Calculated properties

formula  system  method  remark  result
Si(110)/SiO2 interface  Si dangling bond (backed by three Si, a centre of the Pb family) near the interface, 0.9 Å into the Si from interface 1, total charge 0, reaction: Si• + HF → Si-F + H  RPBE + transition-state theory with a kT/h prefactor  one path at one site in one model; the released atom ends up bonded, not free; not checked against measurements  log10 of the zero-point-corrected forward rate per second (at 125 °C) 4.3; log10 of the zero-point-corrected forward rate per second (at 400 °C) 8.0; log10 of the zero-point-corrected reverse rate per second (at 125 °C) -0.4; log10 of the zero-point-corrected reverse rate per second (at 400 °C) 5.3
C dangling bond on a top-layer C_Si antisite back-bonded to three C atoms near the polar-face SiO2/4H-SiC interface (model 4)  0.9 Å into the 4H-SiC from interface 1, the Si face, (0001), of 4H-SiC against SiO2, total charge 0, reaction: C-H + H2O → C-OH + H2  r2SCAN + transition-state theory with a kT/h prefactor  one path at one site in one model; not checked against measurements  log10 of the zero-point-corrected forward rate per second (at 125 °C) -43.9; log10 of the zero-point-corrected forward rate per second (at 400 °C) -20.4
an N dangling bond (backed by two Si) near the interface of Si2N2O on Si(001)  0.9 Å into the amorphous Si2N2O from interface 1, total charge 0, reaction: N-H → bare N + H in a nearby bond  RPBE + transition-state theory with a kT/h prefactor  one path at one site in one model; the bonds that change differ from those named; not checked against measurements  log10 of the zero-point-corrected forward rate per second (at 125 °C) -14.3; log10 of the zero-point-corrected forward rate per second (at 400 °C) -3.0; log10 of the zero-point-corrected reverse rate per second (at 125 °C) -8.4; log10 of the zero-point-corrected reverse rate per second (at 400 °C) 0.6
ordinary near-interface As–As bond in Al2O3/In0.5Ga0.5As(001) (As-terminated substrate)  1.2 Å into the In0.5Ga0.5As from interface 2, the lower As-terminated (001) face of In0.5Ga0.5As against Al2O3, total charge +1, reaction: among the atoms of As-H-As, a step that breaks As-As and As-H and forms As-As and O-H  HSE06 + transition-state theory with a kT/h prefactor  one path at one site in one model; a more direct path may be much lower; more than one step, with one saddle converged; not checked against measurements  log10 of the zero-point-corrected forward rate per second (at 125 °C) -9.4; log10 of the zero-point-corrected forward rate per second (at 400 °C) -0.1; log10 of the zero-point-corrected reverse rate per second (at 125 °C) 5.7; log10 of the zero-point-corrected reverse rate per second (at 400 °C) 8.9
Al dangling bond (backed by three N) near the interface of Si3N4 on the polar faces of Al0.25Ga0.75N  0.7 Å into the Al0.25Ga0.75N from interface 1, the metal face, (0001), of Al0.25Ga0.75N against Si3N4, total charge +1, reaction: Al-H + H on an anion → bare Al + H2  HISS + transition-state theory with a kT/h prefactor  one path at one site in one model; not checked against measurements  log10 of the zero-point-corrected forward rate per second (at 125 °C) -0.1; log10 of the zero-point-corrected forward rate per second (at 400 °C) 5.4; log10 of the zero-point-corrected reverse rate per second (at 125 °C) 10.9; log10 of the zero-point-corrected reverse rate per second (at 400 °C) 11.9
N dangling bond with three Ga back bonds close to the interface of Al2O3 on (0001) GaN  1.1 Å into the GaN from interface 2, the N face, (000-1), of GaN against Al2O3, total charge 0, reaction: N-H + H′2 → N-H′ + HH′  r2SCAN+rVV10 + transition-state theory with a kT/h prefactor  one path at one site in one model; not checked against measurements  log10 of the zero-point-corrected forward rate per second (at 125 °C) -9.3; log10 of the zero-point-corrected forward rate per second (at 400 °C) 0.0; log10 of the zero-point-corrected reverse rate per second (at 125 °C) -9.1; log10 of the zero-point-corrected reverse rate per second (at 400 °C) 0.1
near-interfacial V_O in an amorphous Al2O3/InGaZn4O7 bilayer, both layers amorphous  1.9 Å into the amorphous Al2O3 from interface 1, total charge +2, reaction: H in the O vacancy + H on a nearby anion → the vacancy + H2  HISS + transition-state theory with a kT/h prefactor  one path at one site in one model; the reactants have a lower arrangement; not checked against measurements  log10 of the zero-point-corrected forward rate per second (at 125 °C) 6.7; log10 of the zero-point-corrected forward rate per second (at 400 °C) 9.5
near-interfacial regular Si-O bond in model 2 of the amorphous SiO2/InGaZnO4 stack, both layers being amorphous  2.1 Å into the amorphous SiO2 from interface 1, total charge 0, reaction: Si-O + HCl → Si-Cl + H-O  HISS + transition-state theory with a kT/h prefactor  one path at one site in one model; may include a change elsewhere in the stack; not checked against measurements  log10 of the zero-point-corrected forward rate per second (at 125 °C) -9.1; log10 of the zero-point-corrected forward rate per second (at 400 °C) 0.1; log10 of the zero-point-corrected reverse rate per second (at 125 °C) 8.7; log10 of the zero-point-corrected reverse rate per second (at 400 °C) 10.6